| Crystal | Space group | Functional | net magnetic moment μ [μ_B/atom] |
|---|---|---|---|
| manganese niobate | P42/mnm | HSE06 | 0.6 |
| Mg3ZnV2O8 | R-3m | HSE06 | 0.1 |